crystal & symmetry & case & theory & remark & result \\
\hline
NbGeAs & P4/nmm & neutral Ge interstitial, 24-atom cell, from the pure elements & GAM & doubtful: it includes the strain energy of another functional's geometry & formation energy 4.54 eV \\
InGa3P2Sb2 & R3m & neutral gallium-on-phosphorus antisite defect (GaP) (site 2 of 2), 32-atom supercell, referenced to the pure elements & MACE-MPA-0 (machine-learned potential) & - & formation energy 1.08 eV \\
CoNi2Al2 & I4/mmm & (001) surface, 21.5 Å film & mBEEF & - & work function Φ 4.68 eV \\
Zr6MoAg & C2/m & (100)-oriented surface, thickness t = 11.6 Å & r²SCAN+SOC & - & work function Φ 3.87 eV \\
DyRu3B2 & P6/mmm & - & DFT-PBEsol & - & average DOS within approximately ±0.4 eV of the Fermi level 1.373 states/eV per atom; spin polarisation near the Fermi level -53.18 %; highest spin moment of any atom 4.830 μB \\
FeCuAl & P4/nmm & - & DFT-r2SCAN & - & magnetization M 0.78 μ_B/atom \\
HfMoN2 & P-6m2 & tungsten-on-hafnium substitution (WHf), 25% W substitution & DFT-PBEsol & - & average DOS within approximately ±0.4 eV of the Fermi level 0.450 states/eV per atom \\
Y4RuIr2 & R-3m & (0001) surface, 15.5 Å film & DFT-r2SCAN & - & surface formation energy 0.92 J m⁻² \\
L10 TaIr & - & neutral hydrogen at an interstitial site (H_i), supercell size: 32 atoms & DFT-r2SCAN & - & average DOS within approximately ±0.4 eV of the Fermi level 0.671 states/eV per atom \\
ICl & Cmcm & Br substituting for I, 1 in 16 & DD-r²SCANH & - & calculated widest band gap in the vicinity of the Fermi level 3.064 eV; calculated highest occupied to lowest unoccupied eigenvalue gap 3.064 eV \\
Cd2Hg2Se3Te & P3m1 & phosphorus-on-selenium substitution (PSe) (next to 1 Cd and 3 Hg), on 1 of 12 sublattice sites & DFT-HSE06 & - & calculated widest band gap in the vicinity of the Fermi level 0.336 eV; calculated highest occupied to lowest unoccupied eigenvalue gap 0.000 eV \\
YMnRuC2 & I-4m2 & neutral manganese vacancy (VMn), supercell size: 25 atoms & GAM & - & average DOS within approximately ±0.4 eV of the Fermi level 0.502 states/eV per atom; total magnetization of the cell 0.001 μB; highest spin moment of any atom 0.000 μB \\
NpIrSn & P-62m & - & SevenNet-0 (machine-learned potential) & - & mean atomic volume 21.3 Å3/atom \\
La3Au3Al5Ga & Cm & - & DFT-r2SCAN & - & calculated density 7.426 g/cm^3; avg. NN distance r_NN 2.733 Å; a 7.505 Å; lattice constant b 13.00 Å; c 6.094 Å; ∠(a, c) of the conventional cell 114.2 ° \\
W3ReS2Se6 & Pm & neutral tungsten vacancy (VW) (site 1 of 3), supercell size: 24 atoms & r²SCAN+rVV10 & - & mean outward relaxation of the nearest neighbours around the defect -0.006 Å; maximum host-atom displacement 0.412 Å \\
SrNiH6 & R-3m & (11-20)-oriented surface, thickness t = 4.7 Å & DFT-HSE06 & - & film thickness (nucleus to nucleus) 4.361 Å; minimum interatomic distance 1.469 Å \\